r2SCAN predicts that C4HfTi3 (Pm-3m) (remark: doubtful: it includes the strain energy of another functional's geometry) has a ΔH_f of -1.02 eV/atom.